ωB97M-V/SMD//B3LYP-D4 with no outer waters and a literature proton hydration energy gives the reaction [CuF3(H2O)]⁻(aq) ⇌ [CuF3(OH)]²⁻(aq) + H⁺(aq) (remark: this method missed its lab check; the method's mean absolute error on like measurements is 4.1 log units) a −log₁₀ Ka (T = 25 °C) of 12.6 and a standard molar Gibbs energy of reaction at 25 °C of 71.9 kJ mol⁻¹.